DFT results

Q: What does rev-vdW-DF2 give for B absorbed interstitially just beneath the RuAl(110) surface with Al/Ru termination (1.3 B atoms/nm², most stable site 2.15 to 4.3 Å deep)?
A: The frozen-host frequency of the lowest-lying of the three vibrational modes of the boron atom is 584 1/cm, the intermediate frequency among the three frozen-host vibrational modes of the boron atom is 590 1/cm and the wavenumber ν̃ of the highest of three localised boron vibrations in a static lattice is 850 1/cm.

Q: What does DFT-r2SCAN give for an additional B atom in a-Ti$_{60}$Ni$_{40}$ (in one cell, at the highest saddle of the easiest endless path, with nearby atoms Ni 1.96, Ni 2.10, Ti 2.18, Ti 2.26, Ti 2.28, Ti 2.44, Ti 2.51 Å away) (remark: a learned potential made the glass; no mode is imaginary here, as the unstable one also moves the host)?
A: The B vib. freq. (lowest of 3, fixed host) is 244 1/cm, the partial-Hessian vibrational frequency (only the B atom displaced, middle of three modes) is 532 1/cm and the wavenumber of the highest of three localised boron modes in a rigid host is 642 1/cm.

Task: estimate the rev-vdW-DF2 result for atomic B adsorbed on ferromagnetic Ni(111) (2.1 B atoms/nm², most stable site).
Answer: frozen-host frequency of the lowest-lying of the three vibrational modes of the boron atom 434 1/cm, intermediate frequency among the three frozen-host vibrational modes of the boron atom 435 1/cm and wavenumber ν̃ of the highest of three localised boron vibrations in a static lattice 567 1/cm

Task: estimate the DFT-r2SCAN result for an additional B atom in a-Ti$_{35}$Al$_{15}$N$_{50}$ (in one cell, at the most stable site, with nearby atoms N 1.44, Ti 2.06, Al 2.19, Ti 2.19, Ti 2.24, Ti 2.38 Å away) (remark: a most stable site has a host atom moved to another place, and a lower one may have been missed; a learned potential made the glass).
Answer: B vib. freq. (lowest of 3, fixed host) 479 1/cm, partial-Hessian vibrational frequency (only the B atom displaced, middle of three modes) 626 1/cm and wavenumber of the highest of three localised boron modes in a rigid host 969 1/cm